Simulation summary

| Compound | Space group | Case | Method | Result |
|---|---|---|---|---|
| LaCuSe$_{2}$ | P2$_{1}$/c, no. 14 | nitrogen dopant on a selenium site (NSe), 4e (0.09, 0.72, 0.5), under optimal growth conditions for forming this defect | r2SCAN with HSE06 band edges | formation energy for E$_{F}$ in the middle of the band gap 2.81 eV |
| Cu$_{2}$Zn$_{0.75}$Fe$_{0.25}$SnS$_{4}$ | I-42m, no. 121 | substitutionally disordered alloy | r²SCAN | mean magnitude of m$_{s}$(Fe) inside atomic spheres 3.22 Bohr magnetons |
| hexagonal Ni$_{3}$Sn | - | (10-11) face, outermost layer 2 Ni, subsurface NiSn | r²SCAN | outward displacement of the outermost Ni atoms relative to the slab centre -0.23 Å |
| ErIrGa | Pnma, no. 62 | one gallium and one iridium atom with their lattice sites swapped, charge: 0 | r²SCAN | swap energy ΔE$_{swap}$ for two nearby atoms 1.62 eV |